DFT results

SrPd2Bi [Pmmn] by DFT (PBEsol) => average volume per atom 23.7 Å³/atom
Mn2Fe3Al3 [Immm] by DFT (r2SCAN) => average volume per atom 11.2 Å³/atom
CsI$_4$ [P2$_1$/c, no. 14] by DFT (r2SCAN) => average volume per atom 49.1 Å³/atom
HgMg$_2$Te$_2$Se [P3m1, no. 156] by MACE-MPA-0 (machine-learned potential) => average volume per atom 33.5 Å³/atom
K$_2$MgCoH$_6$ [P$\bar{3}$m1, no. 164] by DFT (PBEsol) => average volume per atom 13.7 Å³/atom
La2FeCoCGe2 [Cm] by PET-OMat-S (machine-learned potential) => average volume per atom 18.4 Å³/atom
ZnBi$_2$O$_6$ [P$\bar{3}$1m, no. 162] by r2SCAN+D3(BJ) => average volume per atom 12.6 Å³/atom
BaMgPdAl [R3m, no. 160] by DFT (r2SCAN) => average volume per atom 27.3 Å³/atom